Ag2Zn2Al [C2/c], (20-1) surface by r²SCAN (remark: on (20−1), C next to Zn, O to Al and Zn) → final-state energy for CO2 dissociation onto adjacent sites (r2SCAN) -0.24 eV
C14 Laves phase Mg2Cu3Si(10-12) surface by r²SCAN (remark: on (10−12), C next to Cu, O to Mg and Si) → final-state energy for CO2 dissociation onto adjacent sites (r2SCAN) -1.38 eV